Computed values

r2SCAN+D3(BJ) gives a (0001)-oriented alpha-gallium oxide surface (space group R-3c, no. 167) (4.5 Å film) an electron affinity χ of 3.41 eV. When Ga2O3 (β) is measured, the electron affinity is 4 eV (bulk).
HSE06@PBE predicts that the (0001) surface of InGaO3 (space group R-3) (14.0 Å film) has an electron affinity χ of 3.85 eV.
r2SCAN+D3(BJ) gives a sheet of Sn2S3Se (space group C2/m) (1 layer) an electron affinity χ of 5.22 eV.
HSE06@PBE predicts that a (010)-oriented orthorhombic Ga3PAs2 surface (space group Imm2, no. 44) (12.0 Å film) has an electron affinity χ of 3.71 eV.
r2SCAN+rVV10 predicts that a sheet of In2SeS (space group R3m) (4 layers) (remark: doubtful) has an electron affinity χ of 4.94 eV.
r2SCAN predicts that a (111)-oriented cubic cuprous oxide surface (space group Pn-3m, no. 224) (4.8 Å film) has an electron affinity χ of 4.32 eV. When Cu2O (cuprite, Pn-3m) is measured, the electron affinity is 3.1 eV (300 K, approximate).
HSE06 gives a neutral sulfur vacancy (VS) in a sheet of hafnium disulfide (36-atom cell) (remark: doubtful: the step to a band edge, which was taken from another method's bands, may not hold here) an electron affinity χ of 4.73 eV.
PBEsol predicts that a sheet of PbO has an electron affinity χ of 2.07 eV.
PBE+D3 predicts that a two-dimensional (2D) nanosheet of hexagonal indium monotelluride (space group P63/mmc, no. 194) (1 layer) has an electron affinity χ of 3.86 eV.
HSE06@PBE predicts that a (001)-oriented m-zirconia surface (5.2 Å film) has an electron affinity χ of 2.43 eV. In the lab, ZrO2 (phase not stated) shows an electron affinity of 2.4 eV.
PBE+D3(BJ) gives a (010)-oriented orthorhombic GaAl2P2As surface (space group Imm2, no. 44) (11.8 Å film) an electron affinity χ of 4.13 eV.
HSE06@PBE predicts that a two-dimensional (2D) nanosheet of rhombohedral WSSe (space group R3m, no. 160) (2 layers) (remark: doubtful) has an electron affinity χ of 4.26 eV.
vdW-DF-C09 gives a (001)-oriented film of rubidium bromide (about 10 Å thick) an electron affinity χ of 0.90 eV.
PBE+D3(BJ) predicts that a two-dimensional (2D) nanosheet of P-gold(I) bromide (5 layers) has an electron affinity χ of 3.74 eV.
LDA gives a two-dimensional (2D) nanosheet of aluminum nitride an electron affinity χ of 2.46 eV.
PBE gives a (100)-oriented orthorhombic ordered In0.8Ga0.2P surface (space group Imm2, no. 44) (8.2 Å film) an electron affinity χ of 3.78 eV.
r2SCAN predicts that a (100)-oriented orthorhombic hafnium germanate surface (space group Cmmm, no. 65) (6.5 Å film) has an electron affinity χ of 6.15 eV.
PBE+D3(BJ) predicts that the (010) surface of Mg2ZnO3 (space group C2/m) (4.5 Å film) has an electron affinity χ of 4.17 eV.
PBE predicts that a (11-20)-oriented rhombohedral ordered InP0.5As0.5 surface (space group R3m, no. 160) (10.7 Å film) has an electron affinity χ of 4.21 eV.
LDA gives a sheet of HfZr3Se8 (space group P-3m1) (3 layers) an electron affinity χ of 5.53 eV.
PBEsol predicts that a (001)-oriented orthorhombic hafnium oxide surface (space group Pbca, no. 61) (5.0 Å film) has an electron affinity χ of 4.09 eV. Experimentally, HfO2 (phase not stated) has an electron affinity of 2.5 eV.
r2SCAN gives a (110)-oriented zincblende Si0.5Ge0.5 surface (space group F-43m, no. 216) (15.9 Å film, hydrogen-capped) an electron affinity χ of 3.45 eV.
r2SCAN predicts that the (001) surface of galena (lead sulfide) (8.9 Å film) has an electron affinity χ of 3.32 eV. As measured, PbS (Fm-3m) has an electron affinity of 4.6 eV (300 K).
r2SCAN+rVV10 gives a two-dimensional (2D) nanosheet of trigonal zirconium molybdate (space group P-3m1, no. 164) (1 layer) an electron affinity χ of 5.49 eV.